DFT results

Calculations on orthorhombic CaZn₂ (Imma) with DFT (PBEsol) yield an electron-phonon mass enhancement parameter λ of 0.348 and an electron mean free path at 300 K of 7.762 nm. Calculations on monoclinic MoRu₂ (C2/c) with DFT (PBEsol) yield an electron-phonon mass enhancement parameter λ of 0.592 and an electron mean free path at 300 K of 4.771 nm. Calculations on orthorhombic MoNbAl₆ (Cmmm) with DFT (PBEsol) yield an electron-phonon mass enhancement parameter λ of 0.746 and an electron mean free path at 300 K of 2.854 nm. With DFT (r2SCAN), we obtain for YPd7 (Fm-3m) an electron-phonon mass enhancement parameter λ of 0.194 and an electron mean free path at 300 K of 13.26 nm. Calculations on VPd2Zn (P4/mmm) (on the lattice of VPd2Au) with DFT (PBEsol) (remark: doubtful) yield an electron-phonon mass enhancement parameter λ of 0.412. With DFT (r2SCAN), we obtain for cubic ordered Zr₃In₀.₅Ga₀.₅ (Pm3̄) an electron-phonon mass enhancement parameter λ of 0.634 and an electron mean free path at 300 K of 2.842 nm. With DFT (PBEsol), we obtain for orthorhombic ordered W₀.₅Mo₀.₅Pt (Pmmm) (constrained to the WMoRh₂ lattice) an electron-phonon mass enhancement parameter λ of 0.823 and an electron mean free path at 300 K of 3.308 nm. Calculations on cubic Ba₂TiTaO₆ (Fm3̄m) with DFT (r2SCAN) yield an electron-phonon mass enhancement parameter λ of 0.170 and an electron mean free path at 300 K of 13.20 nm.